Calculations on an O vacancy near the interface of amorphous Al2O3 on amorphous InGa3Zn2O8 (5.0 Å into the amorphous InGa3Zn2O8 from interface 1, at a site bonded to 2 Ga + 2 Zn) with DFT-r2SCAN (remark: one site in one model; one charge is only metastable; the glass itself may hold the carrier; includes a wider rearrangement of the stack; not converged with the cell's size; a lower structure may be missing; the same calculation in HSE06 missed its lab check) yield an E_t − E_v (+2/+1), a-InGa3Zn2O8 of 1.95 eV.
Calculations on V_O–2H complex near the interface of a-HfO2 on a-InGa3Zn2O8 (distance from interface 1 into the amorphous InGa3Zn2O8: 2.5 Å) with DFT-HSE06 (remark: one site in one model; one charge is only metastable; the glass itself may hold the carrier; includes a wider rearrangement of the stack; this method missed its lab check) yield an E_t − E_v (+2/0), a-InGa3Zn2O8 of 3.68 eV.